Task: estimate the the single-layer tool (HSE06, on r2SCAN+rVV10's structure) result for epsilon-indium monoselenide.
Answer: band gap of a free layer in HSE06 2.43 eV

Task: estimate the HSE06 result for monoclinic ZrSe3 (zirconium triselenide) (P2_1/m).
Answer: band gap of a free layer in HSE06 0.91 eV